Calculated properties

bare (110) face of tungsten, reaction [C8H20NSi]* + HfCl4 → Cl* + [C8H20NSi]HfCl3* at a full inhibitor layer of butyl(dimethylamino)dimethylsilane (bound by SiMe2(nBu)(NMe2) → SiC8H20N* + ½ H2; 2.0 per nm²), cell footprint 1.48 nm², gas pressure set to 10 Pa
functional: transition-state theory on rev-vdW-DF2//r²SCAN+rVV10
remark: not checked against measurements; from a constrained structure, not a true saddle; with estimated vibrations
log k (base 10, k in s⁻¹) for the surface reaction from the adsorbed state at 250 °C: 0.7

Si DB with N_2O backbonding near the Si2N2O/Si(001) interface, 3.5 Å into the amorphous Si2N2O from interface 1, total charge 0, reaction: Si• + H2 → Si-H + H
functional: r²SCAN + harmonic transition-state theory
remark: one path at one site in one model; only H's modes are counted; no tunnelling; not checked against measurements
kH/kD for the forward reaction at 125 °C: 4.4
kH/kD for the forward reaction at 400 °C: 2.7

heavily doped InAs (F-43m) with 3.7% substitution of In by Zn ([Zn] = 6.6×10²⁰ cm⁻³), regular array of uncharged dopant atoms, r2SCAN+rVV10-optimized cell of the undoped host, spin-orbit effects omitted
functional: LAK on r²SCAN geometries
remark: not checked against measurements
hole Fermi energy (Ev − EF) with the acceptors replaced by host atoms and their holes compensated by jellium: 0.195 eV

β-phase Si3N4(0001) with mixed surface termination, 6.0 NH2 plus 6.0 NH per nm², etch step (*N)2(*NH)Si(NH2) + HF(g) → (*N)2SiF(NH2)···*NH2 (HF adding across the Si-N back bond (to *NH)), cell area 1.50 nm²
functional: ωB97M-V//r²SCAN+rVV10
remark: r2SCAN+rVV10 missed its lab check on barriers; a higher saddle may lie on the way; the saddle covers only part of the step
forward activation barrier starting from the adsorbed reactant: 1.29 eV
saddle-point energy relative to the separated reactants: 0.61 eV
barrier height for the reverse reaction: 0.29 eV